{"formula": "InGaZnO₄ in a low-density amorphous state at 5.24 g/cm³", "case": "O atom (of a hydroxyl; neighbours Ga at 1.88 Å (which has 4 O), In at 2.17 Å (5 O); H at 0.977 Å; 0.98 Å from the defect) at interstitial H (charge +1; as a hydroxyl; nearest metals Ga at 2.3 Å, Zn at 2.5 Å, In at 2.6 Å, Ga at 2.8 Å and Zn at 3.4 Å)", "xc": "LAK with a full core hole on r2SCAN geometries", "remark": "such values missed their lab check; a learned potential made the glass; includes a lasting rearrangement of the glass", "oxygen K-edge absorption threshold shift ΔE relative to the same atom in the absence of the defect [eV]": 2.06, "ΔE_centroid (O K-edge XAS, relative to the same atom without the defect) [eV]": 0.93}
{"formula": "amorphous In-Ga-Zn oxide (In:Ga:Zn = 5:1:3)", "case": "O atom (of a hydroxyl; neighbours In at 2.19 Å (which has 6 O), In at 2.21 Å (6 O), In at 2.44 Å (6 O); H at 0.966 Å; 0.97 Å from the defect) at interstitial H (charge +1; as a hydroxyl; nearest metals Zn at 2.3 Å, In at 2.6 Å, In at 2.7 Å, In at 2.7 Å and Zn at 3.0 Å)", "xc": "LAK with a full core hole on r2SCAN geometries", "remark": "such values missed their lab check; a learned potential made the glass", "oxygen K-edge absorption threshold shift ΔE relative to the same atom in the absence of the defect [eV]": 1.86, "ΔE_centroid (O K-edge XAS, relative to the same atom without the defect) [eV]": 0.96}
{"formula": "a-InGaZnO (In:Ga:Zn = 5:1:6)", "case": "O atom (neighbours Zn at 1.91 Å (which has 4 O), In at 2.15 Å (5 O), In at 2.35 Å (6 O), In at 2.43 Å (6 O); 2.79 Å from the defect) at an O vacancy (charge +2; the missing O was bonded to 2 In and 2 Zn; nearest metals Zn at 1.9 Å, In at 2.2 Å, In at 2.3 Å, Zn at 2.6 Å and Ga at 3.2 Å)", "xc": "LAK with a full core hole on r2SCAN geometries", "remark": "such values missed their lab check; a learned potential made the glass", "oxygen K-edge absorption threshold shift ΔE relative to the same atom in the absence of the defect [eV]": -0.50, "ΔE_centroid (O K-edge XAS, relative to the same atom without the defect) [eV]": -0.13}
{"formula": "amorphous Ga2O3", "case": "O atom (of a hydroxyl; neighbours Ga at 1.88 Å (which has 4 O), Ga at 1.99 Å (5 O); H at 0.983 Å; 0.98 Å from the defect) at interstitial H (charge +1; as a hydroxyl; nearest metals Ga at 2.4 Å, Ga at 2.5 Å, Ga at 2.7 Å, Ga at 3.1 Å and Ga at 3.3 Å)", "xc": "LAK with a full core hole on r2SCAN geometries", "remark": "such values missed their lab check; a learned potential made the glass; includes a lasting rearrangement of the glass", "oxygen K-edge absorption threshold shift ΔE relative to the same atom in the absence of the defect [eV]": 1.60, "ΔE_centroid (O K-edge XAS, relative to the same atom without the defect) [eV]": 0.83}